{"formula": "Ni2IrZn", "sg": "Cmmm, no. 65", "case": "193Ir Mössbauer spectroscopy", "xc": "r2SCAN meta-GGA", "Ir quadrupole splitting [mm/s]": 0.27, "electric field gradient (EFG) Vzz at iridium nuclei [×10²¹ V/m²]": 1.63, "EFG asymmetry (Ir)": 0.67}
{"formula": "Sc3Ir2Au", "sg": "P4/mmm, no. 123", "case": "193Ir Mössbauer spectroscopy", "xc": "r2SCAN meta-GGA", "Ir quadrupole splitting [mm/s]": 0.74, "electric field gradient (EFG) Vzz at iridium nuclei [×10²¹ V/m²]": 4.78, "EFG asymmetry (Ir)": 0.00}
{"formula": "NbRuRhIr", "sg": "Pmmm", "case": "193Ir Mössbauer spectrum", "xc": "r2SCAN meta-GGA", "Ir quadrupole splitting [mm/s]": -0.58, "electric field gradient (EFG) Vzz at iridium nuclei [×10²¹ V/m²]": -3.74, "EFG asymmetry (Ir)": 0.20}
{"formula": "Ba2IrCu", "sg": "Amm2, no. 38", "case": "193Ir Mössbauer spectroscopy", "xc": "r2SCAN meta-GGA", "Ir quadrupole splitting [mm/s]": -3.80, "electric field gradient (EFG) Vzz at iridium nuclei [×10²¹ V/m²]": -23.3, "EFG asymmetry (Ir)": 0.60}
{"formula": "Ca2IrAl", "sg": "R3m, no. 160", "case": "193Ir Mössbauer spectroscopy", "xc": "r²SCAN+rVV10", "Ir quadrupole splitting [mm/s]": 0.81, "electric field gradient (EFG) Vzz at iridium nuclei [×10²¹ V/m²]": 5.28, "EFG asymmetry (Ir)": 0.00}
{"formula": "FrIrF6", "sg": "C2/m, no. 12", "case": "193Ir Mössbauer spectroscopy", "xc": "r2SCAN meta-GGA", "Ir quadrupole splitting [mm/s]": 7.03, "electric field gradient (EFG) Vzz at iridium nuclei [×10²¹ V/m²]": 45.5, "EFG asymmetry (Ir)": 0.08}
{"formula": "Y3Mg3Au2Ga", "sg": "P-62m, no. 189", "case": "197Au Mössbauer spectroscopy", "xc": "r2SCAN meta-GGA", "Au quadrupole splitting [mm/s]": 1.96, "electric field gradient (EFG) Vzz at gold nuclei [×10²¹ V/m²]": 18.5, "EFG asymmetry (Au)": 0.00}
{"formula": "BaSr2IrO6", "sg": "P2_1/c, no. 14", "case": "193Ir Mössbauer spectroscopy", "xc": "r2SCAN meta-GGA", "Ir quadrupole splitting [mm/s]": 0.73, "electric field gradient (EFG) Vzz at iridium nuclei [×10²¹ V/m²]": 4.23, "EFG asymmetry (Ir)": 0.87}
{"formula": "Zr2TiIr2In3", "sg": "Amm2, no. 38", "case": "193Ir Mössbauer spectroscopy", "xc": "r2SCAN meta-GGA", "Ir quadrupole splitting [mm/s]": 3.39, "electric field gradient (EFG) Vzz at iridium nuclei [×10²¹ V/m²]": 21.8, "EFG asymmetry (Ir)": 0.23}
{"formula": "NbAuZn2", "sg": "P4/mmm, no. 123", "case": "197Au Mössbauer spectroscopy", "xc": "r2SCAN meta-GGA", "Au quadrupole splitting [mm/s]": 0.72, "electric field gradient (EFG) Vzz at gold nuclei [×10²¹ V/m²]": 6.75, "EFG asymmetry (Au)": 0.00}
{"formula": "MgMnAu2O6", "sg": "C2/c, no. 15", "case": "197Au Mössbauer spectroscopy", "xc": "r2SCAN meta-GGA", "Au quadrupole splitting [mm/s]": -0.82, "electric field gradient (EFG) Vzz at gold nuclei [×10²¹ V/m²]": -7.42, "EFG asymmetry (Au)": 0.54}
{"formula": "HfRhPdAu", "sg": "Pmmm, no. 47", "case": "197Au Mössbauer spectroscopy", "xc": "r2SCAN meta-GGA", "Au quadrupole splitting [mm/s]": 1.16, "electric field gradient (EFG) Vzz at gold nuclei [×10²¹ V/m²]": 9.62, "EFG asymmetry (Au)": 0.95}
{"formula": "IrGe", "sg": "P63/mmc", "case": "193Ir Mössbauer spectrum", "xc": "r2SCAN meta-GGA", "Ir quadrupole splitting [mm/s]": -4.44, "electric field gradient (EFG) Vzz at iridium nuclei [×10²¹ V/m²]": -28.8, "EFG asymmetry (Ir)": 0.00}
{"formula": "VFeIrZn", "sg": "F-43m, no. 216", "case": "193Ir Mössbauer spectroscopy", "xc": "r2SCAN meta-GGA", "Ir quadrupole splitting [mm/s]": 0.16, "electric field gradient (EFG) Vzz at iridium nuclei [×10²¹ V/m²]": 1.05, "EFG asymmetry (Ir)": 0.00}
{"formula": "Ni3AuP8", "sg": "R-3, no. 148", "case": "197Au Mössbauer spectroscopy", "xc": "r2SCAN meta-GGA", "Au quadrupole splitting [mm/s]": -0.09, "electric field gradient (EFG) Vzz at gold nuclei [×10²¹ V/m²]": -0.89, "EFG asymmetry (Au)": 0.00}
{"formula": "AuTiS2", "sg": "P6_3/mmc, no. 194", "case": "197Au Mössbauer spectroscopy", "xc": "r2SCAN meta-GGA", "Au quadrupole splitting [mm/s]": -4.58, "electric field gradient (EFG) Vzz at gold nuclei [×10²¹ V/m²]": -43.1, "EFG asymmetry (Au)": 0.00}
{"formula": "LuAu3Al7", "sg": "R-3c, no. 167", "case": "197Au Mössbauer spectroscopy", "xc": "r2SCAN meta-GGA", "Au quadrupole splitting [mm/s]": -0.70, "electric field gradient (EFG) Vzz at gold nuclei [×10²¹ V/m²]": -6.01, "EFG asymmetry (Au)": 0.78}
{"formula": "K2AgIrCl6", "sg": "R-3, no. 148", "case": "193Ir Mössbauer spectroscopy", "xc": "r²SCAN+rVV10", "Ir quadrupole splitting [mm/s]": -0.23, "electric field gradient (EFG) Vzz at iridium nuclei [×10²¹ V/m²]": -1.52, "EFG asymmetry (Ir)": 0.00}
{"formula": "CaEuAu2Ge2", "sg": "Imm2, no. 44", "case": "197Au Mössbauer spectroscopy", "xc": "r2SCAN meta-GGA", "Au quadrupole splitting [mm/s]": 4.39, "electric field gradient (EFG) Vzz at gold nuclei [×10²¹ V/m²]": 41.4, "EFG asymmetry (Au)": 0.07}
{"formula": "MnCo2AuN", "sg": "P4/mmm, no. 123", "case": "197Au Mössbauer spectroscopy", "xc": "r2SCAN meta-GGA", "Au quadrupole splitting [mm/s]": 0.20, "electric field gradient (EFG) Vzz at gold nuclei [×10²¹ V/m²]": 1.90, "EFG asymmetry (Au)": 0.00}
{"formula": "HfZrPd2Au2In2", "sg": "P-4m2, no. 115", "case": "197Au Mössbauer spectroscopy", "xc": "r2SCAN meta-GGA", "Au quadrupole splitting [mm/s]": 0.05}
{"formula": "Co3AuSb12", "sg": "R-3", "case": "197Au Mössbauer spectrum", "xc": "r²SCAN+rVV10", "Au quadrupole splitting [mm/s]": -0.15, "electric field gradient (EFG) Vzz at gold nuclei [×10²¹ V/m²]": -1.38, "EFG asymmetry (Au)": 0.00}
{"formula": "ThIrBC", "sg": "P4/nmm", "case": "193Ir Mössbauer spectrum", "xc": "r2SCAN meta-GGA", "Ir quadrupole splitting [mm/s]": 7.41, "electric field gradient (EFG) Vzz at iridium nuclei [×10²¹ V/m²]": 48.0, "EFG asymmetry (Ir)": 0.00}
{"formula": "CaAuSi", "sg": "Pnma", "case": "197Au Mössbauer spectrum", "xc": "r2SCAN meta-GGA", "Au quadrupole splitting [mm/s]": 1.94, "electric field gradient (EFG) Vzz at gold nuclei [×10²¹ V/m²]": 18.1, "EFG asymmetry (Au)": 0.22}